Simulation summary

HSE06-D3(BJ)//r2SCAN+rVV10 gives a full inhibitor layer of 1,2,4-triazole (bound by triazole + OH* → C2H2N3* + H2O) on amorphous SiO2 surface bearing 4.1 OH groups per nm² (surface cell area 1.45 nm², 3.4 molecules nm⁻²) (remark: r2SCAN+rVV10 missed its lab check on layers' densities and losses; one patch of a glass that a learned potential made; the full layer is unfavourable at 200 °C and 100 Pa; the slab has a lower form; this layer may not form) a mean energy of reaction per molecule of 0.44 eV and a re-adsorption reaction energy of the least strongly bound molecule of 0.62 eV. rev-vdW-DF2//r2SCAN+rVV10 gives a full inhibitor layer of 1,3-diisopropylimidazol-2-ylidene (bound by IiPr → C9H15N2* + ½ H2) on bare Mo(110) (1.54 nm² cell, 2.0 molecules per nm²) (remark: r2SCAN+rVV10 missed its lab check on layers' densities and losses) a mean energy of reaction per molecule of -2.69 eV and a re-adsorption reaction energy of the least strongly bound molecule of -2.12 eV. ωB97M-V//r2SCAN+rVV10 gives a full inhibitor layer of (3-aminopropyl)triethoxysilane (bound by APTES → SiC9H22NO3* + H*, opening a bond of the surface) on amorphous Si3N4 with 4.3 NH2 and 4.3 NH per nm² (1.16 nm² cell, 1.7 molecules per nm²) (remark: r2SCAN+rVV10 missed its lab check on layers' densities and losses; one patch of a glass that a learned potential made; sensitive to the site; the slab has a lower form; this layer may not form) a mean energy of reaction per molecule of -1.80 eV and a re-adsorption reaction energy of the least strongly bound molecule of -2.15 eV. rev-vdW-DF2//r2SCAN+rVV10 gives a full inhibitor layer of p-toluidine (bound by toluidine → C7H8N* + ½ H2) on Cu(111) (clean surface) (surface cell area 1.48 nm², 4.0 molecules nm⁻²) (remark: r2SCAN+rVV10 missed its lab check on layers' densities and losses) a mean energy of reaction per molecule of -0.25 eV and a re-adsorption reaction energy of the least strongly bound molecule of -0.46 eV. rev-vdW-DF2//r2SCAN+rVV10 predicts that a full inhibitor layer of aniline (bound by aniline → C6H6N* + ½ H2) on NiAl (110), bare (surface cell area 0.92 nm², 4.3 molecules nm⁻²) (remark: r2SCAN+rVV10 missed its lab check on layers' densities and losses) has a mean energy of reaction per molecule of -0.56 eV and a re-adsorption reaction energy of the least strongly bound molecule of -0.58 eV. optB88-vdW//r2SCAN+rVV10 gives a full inhibitor layer of ethanol (bound by EtOH + OH* → C2H5O* + H2O) on Cu2O(100) with 5.6 bridging OH/nm² (model of native copper oxide) (surface cell area 1.43 nm², 5.6 molecules nm⁻²) (remark: r2SCAN+rVV10 missed its lab check on layers' densities and losses) a mean energy of reaction per molecule of -0.24 eV and a re-adsorption reaction energy of the least strongly bound molecule of -0.25 eV. optB88-vdW//r2SCAN+rVV10 gives a full inhibitor layer of ethanol (bound by EtOH + OH* → C2H5O* + H2O) on amorphous TiO2 with 4.1 OH per nm² (1.46 nm² cell, 4.1 molecules per nm²) (remark: r2SCAN+rVV10 missed its lab check on layers' densities and losses; one patch of a glass that a learned potential made; sensitive to the site) a mean energy of reaction per molecule of -0.23 eV and a re-adsorption reaction energy of the least strongly bound molecule of -0.07 eV. ωB97M-V//r2SCAN+rVV10 gives a full inhibitor layer of trichloro(propyl)silane (bound by Si(nPr)Cl3 + H* → SiC3H7Cl2* + HCl) on amorphous HfO2 surface bearing 6.7 OH groups per nm² (surface cell area 1.19 nm², 2.5 molecules nm⁻²) (remark: r2SCAN+rVV10 missed its lab check on layers' densities and losses; one patch of a glass that a learned potential made) a mean energy of reaction per molecule of -0.91 eV and a re-adsorption reaction energy of the least strongly bound molecule of -0.78 eV. rev-vdW-DF2//r2SCAN+rVV10 predicts that a full inhibitor layer of (dimethylamino)trimethylsilane (bound by SiMe3(NMe2) + H* → SiC3H9* + C2H7N) on amorphous Si2N2O (1.7 NH2/nm², 3.4 OH/nm², 3.4 NH/nm²) (surface cell area 1.18 nm², 2.5 molecules nm⁻²) (remark: r2SCAN+rVV10 missed its lab check on layers' densities and losses; one patch of a glass that a learned potential made; the slab has a lower form) has a mean energy of reaction per molecule of -0.66 eV and a re-adsorption reaction energy of the least strongly bound molecule of -0.40 eV. optB88-vdW//r2SCAN+rVV10 predicts that a full inhibitor layer of ethanol (bound by EtOH + OH* → C2H5O* + H2O) on hydroxylated monoclinic ZrO2(-111) facet bearing 4.5 bridging OH groups per square nanometer (surface cell area 1.33 nm², 4.5 molecules nm⁻²) (remark: r2SCAN+rVV10 missed its lab check on layers' densities and losses) has a mean energy of reaction per molecule of -0.25 eV and a re-adsorption reaction energy of the least strongly bound molecule of -0.21 eV. ωB97M-V//r2SCAN+rVV10 predicts that a full inhibitor layer of pyridine (bound by pyridine + H* → C5H6N*) on OH-terminated a-WO3 (4.1 OH/nm²) as a model for tungsten native oxide (surface cell area 1.46 nm², 1.4 molecules nm⁻²) (remark: r2SCAN+rVV10 missed its lab check on layers' densities and losses; one more molecule would fit; one patch of a glass that a learned potential made; this layer may not form) has a mean energy of reaction per molecule of -1.15 eV and a re-adsorption reaction energy of the least strongly bound molecule of -0.99 eV. rev-vdW-DF2//r2SCAN+rVV10 predicts that a full inhibitor layer of bis(dimethylamino)dimethylsilane (bound by SiMe2(NMe2)2 + H* → SiC4H12N* + C2H7N) on disordered RuO2 layer on Ru(0001), with 3.8 OH per nm² (a model of ruthenium's native oxide) (1.57 nm² cell, 1.9 molecules per nm²) (remark: r2SCAN+rVV10 missed its lab check on layers' densities and losses; its electronic state is in doubt; one patch of a glass that a learned potential made) has a mean energy of reaction per molecule of -1.04 eV and a re-adsorption reaction energy of the least strongly bound molecule of -0.98 eV. rev-vdW-DF2//r2SCAN+rVV10 gives a full inhibitor layer of methanethiol (bound by MeSH → CH3S* + ½ H2) on Ru(0001) (clean surface) (surface cell area 1.57 nm², 6.3 molecules nm⁻²) (remark: r2SCAN+rVV10 missed its lab check on layers' densities and losses) a mean energy of reaction per molecule of -1.93 eV and a re-adsorption reaction energy of the least strongly bound molecule of -1.49 eV. r2SCAN+rVV10 gives a full inhibitor layer of benzenethiol (bound by PhSH + OH* → C6H5S* + H2O) on amorphous Al2O3 surface bearing 7.2 OH groups per nm² (surface cell area 1.11 nm², 2.7 molecules nm⁻²) (remark: this method missed its lab check on layers' densities and losses; one patch of a glass that a learned potential made; the full layer is unfavourable at 200 °C and 100 Pa; the slab has a lower form) a mean energy of reaction per molecule of 0.03 eV and a re-adsorption reaction energy of the least strongly bound molecule of 0.30 eV. optB88-vdW//r2SCAN+rVV10 gives a full inhibitor layer of butanethiol (bound by BuSH → C4H9S* + H*) on bare CoSi2(111), ending in a Si-Co-Si trilayer (1.10 nm² cell, 3.6 molecules per nm²) (remark: r2SCAN+rVV10 missed its lab check on layers' densities and losses) a mean energy of reaction per molecule of -1.88 eV and a re-adsorption reaction energy of the least strongly bound molecule of -1.56 eV. rev-vdW-DF2//r2SCAN+rVV10 predicts that a full inhibitor layer of aniline (bound by aniline → C6H6N* + H*) on clean C54-TiSi2(001) surface (surface cell area 1.57 nm², 4.5 molecules nm⁻²) (remark: r2SCAN+rVV10 missed its lab check on layers' densities and losses; the full layer is bonded otherwise than a lone molecule; the slab has a lower form) has a mean energy of reaction per molecule of -1.33 eV and a re-adsorption reaction energy of the least strongly bound molecule of -0.93 eV.